{"compound": "Hg3ZnS3Te", "space_group": "R3m", "method": "HSE06 hybrid DFT", "energy of formation [eV/atom]": -0.38}
{"compound": "Au5Cu", "space_group": "P-62m", "method": "r2SCAN+SOC", "energy of formation [eV/atom]": 0.00}
{"compound": "Li6NI3", "space_group": "P-3m1, #164", "method": "r2SCAN meta-GGA", "energy of formation [eV/atom]": -1.06}
{"compound": "ZnSnSe2", "space_group": "R3m, #160", "method": "r2SCAN+rVV10", "energy of formation [eV/atom]": -0.49}
{"compound": "Cu3PSe4", "space_group": "I-42m, #121", "method": "SevenNet-0 (machine-learned potential)", "energy of formation [eV/atom]": -0.15}
{"compound": "HgLi2SiS2Se2", "space_group": "C2, #5", "method": "HSE06 hybrid DFT", "energy of formation [eV/atom]": -0.90}
{"compound": "TaLa2NaS3O3", "space_group": "Pc, #7", "method": "r2SCAN meta-GGA", "energy of formation [eV/atom]": -2.59}
{"compound": "CuNb2CS2", "space_group": "P3m1, #156", "method": "r2SCAN meta-GGA", "energy of formation [eV/atom]": -0.89}
{"compound": "Al2InYN4", "space_group": "I-4, #82", "method": "PET-OMAD-S (machine-learned potential)", "energy of formation [eV/atom]": -1.08}
{"compound": "Ba2SrZn3O6", "space_group": "C2", "method": "vdW-DF-cx", "energy of formation [eV/atom]": -2.31}
{"compound": "NbAsS", "space_group": "Immm", "method": "PET-MAD-S 1.6 (machine-learned potential)", "energy of formation [eV/atom]": -0.88}
{"compound": "CsLi2As", "space_group": "Pmmn", "method": "PET-OMat-S (machine-learned potential)", "energy of formation [eV/atom]": -0.59}
{"compound": "In2GaAlSb4", "space_group": "I-4", "method": "SCAN", "remark": "doubtful: it includes the strain energy of another functional's geometry", "energy of formation [eV/atom]": -0.18}
{"compound": "ZrTa2Si6", "space_group": "C222, #21", "method": "DFT (PBEsol)", "energy of formation [eV/atom]": -0.61}
{"compound": "BiScO4", "space_group": "Cmmm, #65", "method": "DFT-LDA", "energy of formation [eV/atom]": -2.13}
{"compound": "Ga4As3Sb", "space_group": "I-42m, #121", "method": "BEEF-vdW", "energy of formation [eV/atom]": -0.29}